DFT results

ordered Ga0.75Al0.25P in P-43m, no. 215, arsenic at an interstitial site (As_i), ordered alloy / DD-RSH-CAM (remark: the guest may have taken a host atom's site) / shortest As–P separation, defect charge +3 2.38 Å / shortest As–P separation, defect charge +1 2.32 Å